Computed values

According to r²SCAN, WCr10 (C2/m) has a ⟨d⟩ from the Cr site to its 8 NNs of 2.479 Å.

According to r²SCAN, Cr₃W₆Mo₂ (#12) has a ⟨d⟩ from the Cr site to its 8 NNs of 2.669 Å.